formula & space group & case & functional & result & experimental value \\
\hline
NaNbO3 & R3c & - & GGA-PBEsol & calculated band gap E$_g$ 2.66 eV & NaNbO3 (Pbcm): band gap = 3.4 eV (photoconductivity) \\
Na1 S2 Y1 & R$\bar{3}$m, rhombohedral & (11$\bar{2}$0) slab, 7.9 Å film & HSE06@PBE & electron affinity χ 2.09 eV & - \\
Al3 Ni2 Pt1 & Cmmm, orthorhombic & Ga at the Al position (14-fold site), 16.7% Ga & LDA (VWN) & electronic DOS in a window of about ±0.4 eV centered on the Fermi energy 0.377 states/eV per atom & - \\
ordered Sn$_{0.5}$Ge$_{0.5}$S$_{1.5}$Se$_{0.5}$ & P1, triclinic & - & r2SCANh & calculated maximum gap around the Fermi energy 2.943 eV; calculated occupied-unoccupied gap 2.943 eV & - \\
TiSnF8 & Cmmm & sheet, 1 layer & DFT-LDA & cleavage energy E$_{cl}$ 0.50 J m⁻² & - \\
Al3 Sn1 & I4/mmm, tetragonal & (100) slab, 4.3 Å film & r²SCAN & workfunction 4.53 eV & - \\
HfZrN2Cl2 & R3m & sheet, 3 layers & MACE-MPA-0+D3(BJ) (machine-learned potential) & cleavage energy E$_{cl}$ 0.34 J m⁻² & - \\
I2 Zn1 & - & Se at the I position in a sheet, 1 in 24 & GGA-PBEsol & electron affinity χ 5.25 eV & - \\